DFT results

Compound; Case; Theory; Remark; KE of reflected Ar [eV]; Fraction of incident energy retained by the reflected Ar [%]; Exit angle of the scattered Ar from the surface normal [degrees]; Change in flight direction of the Ar projectile on reflection [degrees]
initially bare Si(100), with buckled dimers (p(2×2)), after adding 10.2 Cl per nm²; one impact of a neutral 35 eV Ar atom, incident along the normal, on a line that passes 1.55 Å from Cl 0.7 Å below the top and 1.81 Å from Cl 1.9 Å below the top, slab at 0 K; r²SCAN molecular dynamics; "not checked against measurements; one trajectory, not a mean"; 1.28; 3.6; 24; 156
hydroxylated monoclinic HfO₂(001), 7.6 bridging OH groups per square nanometre; one impact of a neutral 25 eV Ar atom, incident along the normal, aimed at a point 0.1 Å from the highest Hf atom, on a line that passes 1.83 Å from O at the top and 1.78 Å from O 0.3 Å below the top, slab at 0 K; r²SCAN molecular dynamics; "not checked against measurements; one trajectory, not a mean"; 11.94; 47.8; 33; 147